Calculated properties

When the band of the Si-O stretch of OH bonded to Si (mixed with the motion of the slab's own bonds; bend of OH bonded to Si; the 2nd highest in wavenumber of 3 such; 2 modes per cell) at the reacting site after the step O-H* + Si(nPr)(OMe)3 → O-Si(OMe)3* + C3H8 on α-cristobalite SiO2(101) slab bearing 4.9 single silanols (≡Si-OH) per square nanometer of surface (supercell cross-section 1.6 nm²) is calculated with r2SCAN+rVV10 (remark: such values missed their lab check in r2SCAN+rVV10; the product may have lower forms), the intensity-weighted average harmonic wavenumber is 962 cm⁻¹ and the harmonic freq. (deuterated, H → D) is 950 cm⁻¹.

We ran DFT-PBEsol on the band of the Mo-N stretch of N bonded to Mo and Si (mixed with the Si-N stretch of N bonded to Mo and Si; twist of NH2 bonded to two Si; one mode per cell) at the reacting site before the step N-MoF5* + NH3 → N-MoF4(NH2)* + HF (earlier: MoF6 binds at N-H and loses F as HF; one surface proton had also moved) on β-Si3N4(0001) with 6.0 NH2/nm² and 6.0 NH/nm² (supercell cross-section 1.5 nm²) (remark: such values missed their lab check in r2SCAN+rVV10) and found that its harmonic normal-mode frequency is 1071 cm⁻¹.

We ran r2SCAN+rVV10 on the band of the antisymmetric N-C stretch of CH3 bonded to N (one mode per cell) at the reacting site after the step SiMe3(NMe2) → SiMe3* + NMe2* on bare p(2x2) Si(100) slab with buckled Si–Si dimers (supercell cross-section 1.2 nm²) (remark: the product may have lower forms) and found that its harmonic normal-mode frequency is 1186 cm⁻¹ and its harmonic freq. (deuterated, H → D) is 1177 cm⁻¹.

We ran DFT (r2SCAN) on B on Ga's site next to Be on Ga's site in wurtzite GaN in P63mc (charge 0, Cs symmetry, local vibrational mode: the 3rd highest of 11) (remark: may lie within the host's longitudinal optical band) and found that its mode frequency (harmonic) is 781 cm⁻¹ and its harmonic wavenumber ν̃ after ¹¹B → ¹⁰B isotope substitution of the defect boron atom is 785 cm⁻¹.

We ran rev-vdW-DF2 on the band of the rock of CH3 bonded to N (the highest in wavenumber of 3 such; one mode per cell) at the reacting site before the step SiMe3* → SiMe2* + Me* (earlier: SiMe3(NMe2) dissociates at its bond to NMe2) on pristine Ru(0001) slab (supercell cross-section 1.0 nm²) (remark: such values missed their lab check in r2SCAN+rVV10) and found that its harmonic normal-mode frequency is 1167 cm⁻¹.

When the band of the O-H stretch of hydrogen-bonded OH bonded to two Hf (the lower in wavenumber of 2 such; one mode per cell) at the reacting site after the step O-H* + O-HfCl3* → (O)2HfCl2* + HCl (earlier: HfCl4 binds at O-H and loses Cl as HCl; one surface proton had also moved) on hydroxylated (001)-oriented monoclinic HfO2 surface with 7.6 × 10¹⁴ bridging OH/cm² (supercell cross-section 1.1 nm²) is calculated with r2SCAN+rVV10 (remark: such values missed their lab check in r2SCAN+rVV10; the product may have lower forms), the harmonic normal-mode frequency is 3027 cm⁻¹ and the harmonic freq. (deuterated, H → D) is 2208 cm⁻¹.

We ran rev-vdW-DF2 on the band of the antisymmetric deformation of CH3 bonded to C (8 modes per cell) at the reacting site after the step SiH3(NiPr2) → SiH3* + NiPr2* on pristine Mo(110) slab (supercell cross-section 1.1 nm²) (remark: such values missed their lab check in r2SCAN+rVV10; the product may have lower forms) and found that its intensity-weighted average harmonic wavenumber is 1436 cm⁻¹.

We ran RPBE at r2SCAN's lattice on Mo_In–O_i in c-In2O3 (charge 0, C1 symmetry, local vibrational mode: the highest of 6) (remark: its lab check passed, but had no case like this) and found that its mode frequency (harmonic) is 785 cm⁻¹.

When the band of the rock of NH2 bonded to Al (mixed with the Al-N stretch of NH2 bonded to Al; the lower in wavenumber of 2 such; 2 modes per cell) at the reacting site before the step N-H* + N-Hf(NH2)3* → (N)2Hf(NH2)2* + NH3 (earlier: HfCl4 binds at N-H and loses Cl as HCl, then NH3 replaces the grafted group's Cl with NH2, releasing HCl (three times)) on NH2/H-terminated AlN(10-10) (one NH2 on each surface Al, one H on each surface N) (supercell cross-section 0.9 nm²) is calculated with rev-vdW-DF2, the intensity-weighted average harmonic wavenumber is 692 cm⁻¹.

When Hf_La–Si_La in hexagonal La2O3 (charge +2, at a 4-fold site of O, C1 but nearly Cs symmetry, local vibrational mode: the 3rd highest of 4 found about its light atoms, mainly a stretch of O-Si) is calculated with PBEsol at r2SCAN's lattice (remark: its lab check passed, but had no case like this), the mode frequency (harmonic) is 790 cm⁻¹.